DFT results

Crystal & System & Functional & Remark & Shortest distance from the molecule's Ru to an inhibitor's H [Å] & Height of the precursor's Ru above the undisturbed layer's top heavy atom [Å] & Net Bader charge of the adsorbed molecule [e] \\
\hline
bare TiN(100) & RuO4 adsorbed on a full inhibitor layer of 1-hexyne (bound by BuCCH → C6H9* + ½ H2; 5.6 per nm²), 1.78 nm² cell & r²SCAN+rVV10 & it binds more strongly between the inhibitors; its electronic state is in doubt; the adsorbed precursor is ionized, so this holds only at about one per cell & 3.05 & 2.1 & -0.43 \\
Mo(110)-(2×1)-O (0.5 ML, threefold hollow sites) & bis(ethylcyclopentadienyl)ruthenium adsorbed on a full inhibitor layer of aniline (bound by aniline → C6H6N* + ½ H2; 3.9 per nm²), 1.82 nm² supercell & r²SCAN+rVV10 & - & 3.13 & 2.6 & 0.00 \\
bare Ru(0001) slab & RuO4 adsorbed on a full inhibitor layer of 1-hexyne (bound by BuCCH → C6H9* + ½ H2; 6.3 per nm²), less one molecule per cell,, 1.57 nm² supercell & r²SCAN+rVV10 & it binds more strongly between the inhibitors; the adsorbed precursor is ionized, so this holds only at about one per cell & 3.14 & 1.9 & -0.43 \\